First-principles data

Within DFT (PBEsol), SnSi7 (Cm, no. 8) (under uniaxial strain of +4.5% in the [100] direction, other dimensions fixed) is found to have a calculated energy gap of 0.00 eV.
Within PBE+D3(BJ), MoNbSSe3 (P3m1, no. 156) (uniaxially strained by -1% along [1-100]) is found to have a D(E) averaged from about 0.2 eV below to about 0.2 eV above EF of 0.465 states/eV per atom, an E(ε) − E(0) of 1.050 meV per atom and a uniaxial normal stress (compression negative) of -1.555 GPa.
Within optB88-vdW, WVS3Se (P3m1, no. 156) (in the unit cell of TaWS3Se) is found to have a calculated energy gap of 0.00 eV.
Sm3Ni6Ga2 (Im-3m) was studied in DFT (PBE), where its enthalpy of formation equals -0.49 eV/atom.
Within DFT (PBE), SnGe3HfSiN8 (Pm) (+0.75% uniaxial strain along [100]) is found to have an effective mass of electrons of 0.27 m0.
MoSi4C5 (P3m1) was studied in DFT (r2SCAN), where its D(E) averaged from about 0.2 eV below to about 0.2 eV above EF equals 0.142 states/eV per atom.
BiGaCr6 (P-6m2, no. 187) was studied in DFT (LDA) (remark: doubtful), where its enthalpy of formation equals 0.37 eV/atom.
Within DFT (PBEsol), PbZrSr2O6 (Amm2, no. 38) is found to have a harmonic average of the effective mass of holes over crystal directions of 1.082 m0.